Q: What does GGA-PBE give for ThCr2Si2-type BaNi2As2 (P = 3 GPa)?
A: The volume change is -4.249 %.

Task: estimate the GGA-PBEsol result for SrHfBi2Sb4 [P4/mmm] (P = 1 GPa).
Answer: volume change -1.571 %